DFT results

| Crystal | Symmetry | Method | Result |
|---|---|---|---|
| ScCoC2 | Amm2 | r²SCAN | nearest neighbours (C–C) 1.37 Å; nearest neighbours (Co–C) 1.87 Å; nearest neighbours (Sc–C) 2.50 Å |
| Cd(SH)I | Pmn2_1 | r²SCAN+rVV10 | nearest neighbours (H–S) 1.35 Å; nearest neighbours (Cd–S) 2.66 Å; nearest neighbours (H–I) 2.78 Å |
| BaCa2MgRh | P4/mmm | r²SCAN | nearest neighbours (Mg–Rh) 2.68 Å; nearest neighbours (Ca–Rh) 2.77 Å; nearest neighbours (Ba–Ca) 3.86 Å |
| C30H30N8O6 | P-1 | r²SCAN+rVV10 | nearest neighbours (H–N) 1.02 Å; nearest neighbours (H–O) 1.04 Å; nearest neighbours (C–H) 1.08 Å; nearest neighbours (C–O) 1.22 Å; nearest neighbours (C–N) 1.29 Å; nearest neighbours (C–C) 1.38 Å |
| LuYTe3 | C2 | r²SCAN+rVV10 | nearest neighbours (Lu–Te) 3.01 Å; nearest neighbours (Y–Te) 3.04 Å |
| CrB-type LaGa | Cmcm | r²SCAN | nearest neighbours (Ga–Ga) 2.63 Å; nearest neighbours (La–Ga) 3.24 Å |
| KSrPSe4 | P2_1/m | r²SCAN+rVV10 | nearest neighbours (P–Se) 2.20 Å; nearest neighbours (Sr–Se) 3.10 Å; nearest neighbours (K–Se) 3.35 Å |
| BaYAlS4 | P2_1/m | r²SCAN+rVV10 | nearest neighbours (Al–S) 2.20 Å; nearest neighbours (Y–S) 2.73 Å; nearest neighbours (Ba–S) 3.00 Å |
| Ta3Fe20B6 | Fm-3m | r²SCAN | nearest neighbours (Fe–B) 2.14 Å; nearest neighbours (Ta–Fe) 2.51 Å |
| BaZrSi2O7 | C2 | r²SCAN | nearest neighbours (Si–O) 1.61 Å; nearest neighbours (Zr–O) 2.05 Å; nearest neighbours (Ba–O) 2.53 Å |
| Cs2In3Cl5 | C2/m | r²SCAN+rVV10 | nearest neighbours (In–Cl) 2.83 Å; nearest neighbours (Cs–Cl) 3.40 Å |
| Ag2Au6Ga | Immm | r²SCAN | nearest neighbours (Au–Ga) 2.60 Å; nearest neighbours (Ag–Au) 2.81 Å |